According to GFN1-xTB (tight binding), B₂AsN in No. 115 has a V/N of 9.6 Å³ per atom. At the PBE+D3(BJ) level, Mg₂ZnO₃ in No. 164 (+2% biaxial strain in the (0001) plane) shows a V/N of 9.9 Å³ per atom. At the PET-OMAD-S (machine-learned potential) level, Nb₅MoC₃B₃ in No. 156 (at 5 GPa) shows a V/N of 11.1 Å³ per atom. According to rigid-ion Morse (force field), Mg₄Zn₃O₇ in No. 8 (-3% uniaxial strain along [001]) has a V/N of 9.2 Å³ per atom. According to EAM (force field), FeCo₂Ni in No. 12 (+3% uniaxial strain along [010]) has a V/N of 11.2 Å³ per atom. At the MACE-MPA-0 (machine-learned potential) level, InAl₃P₄ in No. 6 shows a V/N of 22.2 Å³ per atom. According to PBE+U, Pb₂FeTa₆O₁₈ in No. 8 has a V/N of 14.2 Å³ per atom. According to DFT-LDA, MgCuPI in No. 160 has a V/N of 21.9 Å³ per atom.